Computed values

[HSE06 + spin-orbit coupling] CuAu-ordered GaAlAs2 (P-4m2), holes: highest power factor normalised by the relaxation time at room temperature with a Seebeck coefficient of magnitude no less than 100 microvolts per K = 7.3 ×10¹⁰ W/(m K² s), highest power factor normalised by the relaxation time at 600 K with a Seebeck coefficient of magnitude no less than 100 microvolts per K = 30 ×10¹⁰ W/(m K² s)
[r2SCAN + spin-orbit coupling] ZnBeSi2P4 (I-4, No. 82), mobile holes (h⁺): maximum PF/τ at room temperature = 20 ×10¹⁰ W/(m K² s), maximum PF/τ at 600 K = 55 ×10¹⁰ W/(m K² s), maximum PF/τ at 900 K = 96 ×10¹⁰ W/(m K² s)